Computed values

| Formula | Space group | Case | Functional | Remark | Calculated band gap [eV] | lab value |
|---|---|---|---|---|---|---|
| Pr2GeS | R-3m | - | DFT-HSE06 | 4f levels left out | 0.00 | - |
| BiNbO$_6$Ti | Pna2$_1$ | - | DD-r2SCANH with spin-orbit coupling | - | 3.81 | - |
| O$_9$P$_2$Zr$_2$ | Cmce | - | DFT-HSE06 | - | 6.03 | - |
| AlIn$_{26}$P$_{27}$ | F$\bar{4}$3m | - | DFT-HSE06 | - | 1.51 | - |
| delafossite CuO$_2$Y | R$\bar{3}$m | - | DFT-HSE06 | - | 3.93 | CuO2Y (phase not stated): optical gap 3.5 eV |
| Dy$_2$S$_3$ | Pnma | - | HSE06+D3 | 4f levels left out | 1.15 | band gap 1.77 eV (orthorhombic) |
| GaIn$_3$O$_6$ | R$\bar{3}$ | - | G0W0 with spin-orbit coupling | - | 3.39 | - |
| O$_9$V$_2$Zn$_4$ | P2$_1$ | - | DFT-HSE06 | - | 4.25 | - |
| Ge$_7$Na$_2$Rh$_{12}$ | P$\bar{6}$ | - | DFT-r2SCAN | - | 0.00 | - |
| CuKTe$_3$ | C2/c | non-spin-polarized | DFT-HSE06 | - | 0.82 | - |
| Al$_4$C$_4$Sn | P6$_3$mc | - | DFT-HSE06 | - | 1.45 | - |
| As$_2$GeK$_2$ | Ibam | - | DFT-HSE06 | - | 1.57 | - |